K2MnCl4Br2 (I4/mmm), (101) surface, 11.3 Å film by vdW-DF-C09 -> E_vac − E_CBM 5.21 eV
Pb4SnTe5 (Immm), (100) surface, 4.5 Å film by HSE06 -> E_vac − E_CBM 3.38 eV